When an ordinary Si-Si bond with an additional sulfur atom close to the interface between SiO₂ and Si₀.₇₅Ge₀.₂₅(001) coherently strained to Si (1.6 Å into the Si0.75Ge0.25 from interface 1) is calculated with DFT (r2SCAN) (remark: one site in one model; shallow levels aren't counted), the defect charge q stable over the whole Si₀.₇₅Ge₀.₂₅ bandgap is 0.00 e.